| Compound | Symmetry | Theory | Remark | m_e* [m₀] |
|---|---|---|---|---|
| C6H4BCl3N2S | C2/m, #12 | r2SCAN+D3(BJ) | doubtful | 4.80 |